Calculated properties

[rev-vdW-DF2//r2SCAN+rVV10] rutile SnO2(110) fluorinated to a coverage of 9.3 F atoms/nm², ligand transfer F* + Sn(acac)2 → acac* + SnF(acac), which hands acac to a top Sn atom (originally bonded to 5 O and 1 F), cell area 1.29 nm² (remark: not checked against measurements; a structure isn't fully relaxed; its electronic state is in doubt; sensitive to the slab's thickness): E_ads before reaction (negative = bound) = -3.99 eV
[HSE06 band edges on the r2SCAN+rVV10 line-up] (001)-oriented ferroelectric PbZr0.5Ti0.5O3 film (P4mm) sandwiched between short-circuited VN(001) electrodes, 17 cation planes thick, ending in PbO, ordered alloy, rock-salt VN strained to fit the film, abrupt single-domain model (remark: this method missed its lab check; carriers spilled into the film in r2SCAN+rVV10, so barriers and fields reflect a pinned band edge, not the interface): electron SBH at the interface on the tail side of the polarization vector = 0.12 eV, φ_Bn at the interface where P points from the film into the electrode = 0.88 eV, φ_Bp at the interface where P points from the electrode into the film = 3.41 eV, p-type Schottky barrier with polarisation pointing towards the interface = 2.65 eV